When Mg2GeO4 (Fd-3m) is calculated with r2SCAN meta-GGA, the κ$_l$,avg (300 K) is 36.14 W/m·K and the isotropic average of the lattice thermal conductivity tensor at room temperature in the absence of isotopic disorder is 37.81 W/m·K.
We ran r2SCAN meta-GGA on ZnPb3O4 (Pmm2) (remark: doubtful: it includes the strain energy of another functional's geometry) and found that its heat of formation is -1.22 eV/atom.
We ran DFT-LDA on LaCeY6Ag4 (I4/mmm) (remark: doubtful) and found that its V/N is 24.3 Å³/atom.
We ran DFT (PBEsol) on monoclinic Lu$_3$La$_5$O$_{12}$ (Pm, #6) and found that its effective mass of electrons is 0.78 mₑ.
We ran HSE06 hybrid DFT on Rb4HClBr2 (P2/m) (-3% uniaxial strain along [001]) (remark: without LO-TO splitting) and found that its highest optical phonon frequency at Γ is 456 cm^-1.
When cubic magnesium hexafluorotitanate (Fm-3m, #225) is calculated with rSCAN, the theoretical bandgap is 5.45 eV.
When orthorhombic AgNaTe (Cmme, #67) is calculated with PBEsol+D3(BJ) (remark: doubtful: it relaxed to a cell whose proportions differ from the given one's by over 8%), the V/N is 27.2 Å³/atom.
When Hf2NbN (Cmmm) is calculated with OFR2, the theoretical bandgap is 0.00 eV.
We ran HSE06 hybrid DFT on D022 Pd$_3$Nb (ε$_{biax}$ = -1% in the (110) plane) and found that its theoretical bandgap is 0.00 eV.
We ran DFT-LDA on tetragonal GaReSi (P4/nmm, #129) (remark: doubtful: the gap is so narrow that the bands may be crossed or inverted) and found that its theoretical bandgap is 0.13 eV.
We ran HSE06 hybrid DFT on trigonal rubidium tellurite (P321, #150) (lattice parameters set to Cs$_2$TeO$_3$ values) and found that its theoretical bandgap is 4.74 eV.
When CdSnN2 (I-42d) is calculated with r2SCAN meta-GGA, the V/N is 15.6 Å³/atom.
When cubic PdSi$_2$ (Fm-3m, #225) is calculated with r²SCAN+rVV10, the V/N is 15.9 Å³/atom.
We ran MACE-MPA-0+D3(BJ) (machine-learned potential) on triclinic RuLaBa$_2$O$_6$ (P-1, #2) (+1% biaxial strain parallel to (100), zero out-of-plane strain) (remark: not the ground state; without LO-TO splitting) and found that its highest optical phonon frequency at Γ is 702 cm^-1.
We ran HSE06 hybrid DFT on tetragonal aluminum arsenide (P4$_2$/mnm, #136) and found that its theoretical bandgap is 2.06 eV. Experimentally, AlAs (F-43m) has a band gap of 2.16 eV (approximate).
We ran r2SCAN meta-GGA on Ru4Ni2Al3Ga3 (I4/mmm) and found that its longitudinal wave velocity of the polycrystalline aggregate is 6.263 km s⁻¹, its v$_t$ (polycrystal) is 3.451 km s⁻¹ and its Θ$_D$ (elastic) is 488.1 K.
When orthorhombic AlGa$_3$N$_4$ (Amm2, #38) (under uniaxial strain of +3% in the [001] direction, other dimensions fixed) is calculated with r2SCAN meta-GGA, the mean nearest-neighbor separation is 1.937 angstrom, the shortest bond length from Al to its first coordination sphere is 1.914 angstrom and the largest Al–ligand distance in the first coordination shell is 1.924 angstrom.
We ran HSE06 hybrid DFT on hexagonal InZnTi$_4$O$_2$ (P-6m2, #187) and found that its DOS within ~0.2 eV of E$_F$ is 0.448 states/eV per atom.
When orthorhombic Be$_2$CaBa$_3$N$_4$ (Amm2, #38) is calculated with HSE06 hybrid DFT, the average distance d$_{avg}$ from Ca to the 5 nearest atoms is 2.752 angstrom.
We ran r2SCAN meta-GGA on B3As2Sb (I-4m2) (at 2.5 GPa) and found that its a-axis lattice constant is 3.472 angstrom, its c-axis length is 14.79 angstrom, its calculated density is 5.665 g cm⁻³, its mean nearest-neighbor separation is 2.107 angstrom, its shortest bond length from B to its first coordination sphere is 2.084 angstrom and its largest B–ligand distance in the first coordination shell is 2.213 angstrom.
We ran optPBE-vdW on trigonal Zn$_5$MgS$_4$Se$_2$ (P3m1, #156) (ε$_{biax}$ = -1% in the (0001) plane) and found that its E$_{strain}$ is 1.878 meV atom⁻¹ and its mean in-plane stress (negative in compression) is -1.270 GPa.
We ran DFT-LDA on tetragonal In$_4$CuAu (P4/mmm, #123) and found that its DOS within ~0.4 eV of E$_F$ is 0.338 states/eV per atom.
When triclinic GaAlZn$_2$Ag$_2$Te$_6$ (P1, #1) (at 6 GPa) is calculated with PET-MAD-S 1.6 (machine-learned potential) (remark: without LO-TO splitting), the highest optical phonon frequency at Γ is 361 cm^-1.
We ran SevenNet-0+D3(BJ) (machine-learned potential) on rhombohedral Au$_3$La$_3$SbP$_2$H$_3$ (R3, #146) and found that its highest zone-center phonon frequency of the computed cell is 1217 cm^-1.
We ran DFT (PBEsol) on triclinic InLiRb$_2$Br$_2$Cl$_4$ (P-1, #2) and found that its bulk modulus B is 12 GPa.
When trigonal bismuth oxysulfide (P-3m1, #164) (+2% biaxial strain parallel to (0001), zero out-of-plane strain) is calculated with PET-OMat-S (machine-learned potential), the frequency of the lowest Γ-point optical mode (negative values denote imaginary frequencies) is 56.61 cm^-1.
We ran r2SCAN meta-GGA on rhombohedral Cu$_2$MgBa (R-3m, #166) and found that its phonon contribution to the basal-plane electrical resistivity at room temperature is 18.10 μΩ·cm, its phonon-limited resistivity along the c axis at room temperature is 42.97 μΩ·cm, its electron-phonon mass enhancement parameter λ is 0.447 and its mean free path l$_e$ of conduction electrons at room temperature is 6.810 nm.
We ran DFT (PBEsol) on VPbO2 (R-3m) (remark: without LO-TO splitting) and found that its highest optical phonon frequency at Γ is 473 cm^-1.
When rhombohedral BiSrBaSbO$_6$ (R3, #146) is calculated with HSE06 hybrid DFT, the frequency of the lowest Γ-point optical mode (negative values denote imaginary frequencies) is 61.84 cm^-1.
We ran DFT (PBEsol) on tetragonal TiZr$_2$Al (P4/mmm, #123) (lattice parameters set to MgZr$_2$Ti values) and found that its theoretical bandgap is 0.00 eV.
When rhombohedral Ge$_3$SeS$_5$ (R3, #146) is calculated with SCAN+rVV10, the heat of formation is -0.28 eV/atom.
When tetragonal Ga$_5$P$_2$AsSb$_2$ (I-4m2, #119) is calculated with DFT-LDA, the theoretical minimum direct band gap is 0.318 eV.